DFT results

RbTaO3 (rubidium tantalate) [R3m, No. 160] | r2SCANh | calculated band gap: 3.7 eV
TaK3S4 [I-43m, No. 217] | HSEsol | magnetic moment: 0.0 μB/atom
Nb7Li7O8S6 [P3, No. 143], start: r²SCAN | G0W0 from r2SCAN | least direct gap by G0W0 from r2SCAN: 1.84 eV | excess of the least direct gap over the band gap by G0W0 from r2SCAN: 0.20 eV
FeMn2Cl6 [Pnnm, No. 58] | r2SCAN+U | volume: 22 Å³/atom
TaTlF6 [Fm-3m, No. 225] | r²SCAN | shear modulus: 4 GPa | Young's modulus: 11 GPa
KFePdF6 [P312] | r2SCAN+U | density: 3.55 g/cm³ | energy above competing phases: 35 meV/atom
Pb2HgRuTh2 [P6_3mc, No. 186] | r²SCAN | formation energy: -0.4 eV/atom
Fe3O5H2 [P2_1/m, No. 11] | r2SCAN+U (remark: the magnetic order is undecided) | largest atomic moment: 3.98 μB | magnetisation: 0.12 T | lead of parallel spins over the best other order: -43 meV per magnetic atom